Computed values

Compound & Symmetry & Theory & Result & lab value \\
\hline
NaInSeS & R3m & r2SCAN+rVV10 & volumetric mass density 4.67 g/cm3; energy relative to the most stable decomposition products 9 meV atom⁻¹; atomisation energy per atom 3.45 eV atom⁻¹ & - \\
Cs3AgMgSe2I2 & I-4m2 & r2SCAN & volumetric mass density 4.69 g/cm3; energy relative to the most stable decomposition products 11 meV atom⁻¹; atomisation energy per atom 2.99 eV atom⁻¹ & - \\
Hf$_3$ZnN & #63 & r2SCAN & volumetric mass density 12.53 g/cm3; energy relative to the most stable decomposition products -48 meV atom⁻¹; atomisation energy per atom 6.05 eV atom⁻¹; DOS at E$_F$ 0.61 per eV per atom & - \\
Zr$_2$Si & #140 & PBEsol & volumetric mass density 6.18 g/cm3; energy relative to the most stable decomposition products -39 meV atom⁻¹; DOS at E$_F$ 0.51 per eV per atom & density 6 g/cm³ (C16) \\
LaHfN$_2$ & #227 & r2SCAN & volumetric mass density 9.95 g/cm3; energy relative to the most stable decomposition products 42 meV atom⁻¹; atomisation energy per atom 6.70 eV atom⁻¹; DOS at E$_F$ 0.19 per eV per atom & - \\
CaBe2Zn9 & I41/amd & r2SCAN & volumetric mass density 6.25 g/cm3; energy relative to the most stable decomposition products 25 meV atom⁻¹; atomisation energy per atom 2.07 eV atom⁻¹; DOS at E$_F$ 0.17 per eV per atom & - \\
Ti$_6$Ru$_6$AsP$_5$ & #189 & r2SCAN+rVV10 & volumetric mass density 7.51 g/cm3; energy relative to the most stable decomposition products 23 meV atom⁻¹; atomisation energy per atom 6.08 eV atom⁻¹; DOS at E$_F$ 0.86 per eV per atom & - \\
SiO$_2$ & #81 & PBEsol & volumetric mass density 1.70 g/cm3; energy relative to the most stable decomposition products 21 meV atom⁻¹ & SiO2 (α-tridymite): density 2.27 g/cm³ (298 K) \\